| Crystal | Symmetry | Theory | Result |
|---|---|---|---|
| cubic Mg3ZrIr4 intermetallic | Im-3m | DFT (r2SCAN) | heat of formation -0.6 eV atom⁻¹ |
| triclinic C12H8CdN2O3S2 | P-1 | r2SCAN+rVV10 | mean Bader basin volume V_Bader of N 13.5 Å3; mean Bader basin volume V_Bader of H 6.1 Å3; mean Bader basin volume V_Bader of Cd 16.5 Å3; mean Bader basin volume V_Bader of C 9.7 Å3; mean Bader basin volume V_Bader of O 15.9 Å3; mean Bader basin volume V_Bader of S 18.6 Å3 |
| monoclinic lanthanum copper silicide (La8CuSi2) | C2/m | DFT (r2SCAN) | La 5d orbital occupancy per atom 2.3; occupied La 5d band center relative to the Fermi level -1.42 eV; La 4f orbital occupancy per atom 0.1; occupied La 4f band center relative to the Fermi level -1.09 eV; Cu 3d orbital occupancy per atom 9.6; occupied Cu 3d band center relative to the Fermi level -3.36 eV |
| K3Ba2PuO6 | C2/m | r2SCAN+U | m(Pu) 2.83 μB |
| monoclinic rubidium strontium cerium sulfide (Rb2SrCeS4) | P2/m | r2SCAN+rVV10 | mh at 4° to the (100) plane normal 0.88 m0; effective hole mass parallel to b 1.4 m0; effective hole mass along a direction tilted 4° from the c axis 1.9 m0 |
| usovite-type Cr2CuCaBa2F14 | - | r2SCAN+U | E(VB) − E(VB−1) in the spin channel of the valence-band maximum 0.00 eV; energy separation between the spin-up and spin-down valence-band maxima 0.97 eV |
| tetragonal cesium manganese fluoride (Cs3MnF6) | I4/mmm | r2SCAN+U | n-type DOS effective mass 4.6 m0; effective density of states in the conduction band at 300 K 2.5e+20 cm^-3; E(next same-spin CB) − E(lowest CB) 2.92 eV; E_CBM(opposite spin) − E_CBM 2.01 eV; effective mass (holes) 2.8 m0; mdh* 5.9 m0 |
| tetragonal scandium cobalt germanide (ScCo4Ge6) | I-42m | DFT (r2SCAN) | reflectance at a wavelength of 450 nm 49 %; reflectance at a wavelength of 550 nm 51 %; reflectance at a wavelength of 633 nm 48 %; reflectance at a wavelength of 650 nm 48 % |
| monoclinic cesium potassium thorium selenide (Cs3KTh2Se6) | C2/m | r2SCAN+rVV10 | magnitude of CQ(Th) 1131 MHz; frequency of the uppermost Th NQR line 321 MHz |
| Sc5Rh4Ir | P4/mmm | DFT (r2SCAN) | B0 157 GPa |
| rhombohedral TlCuSe2O8 | R-3 | DFT (r2SCAN) | hole effective mass mh* in the (001) plane 2.5 m0; c-axis hole mass mh,c 6.9 m0 |
| Co4RhIr | F-43m | DFT (r2SCAN) | D(EF) with spin-orbit interaction 0.66 per eV per atom; atomization energy per atom with SOC 5.04 eV atom⁻¹ |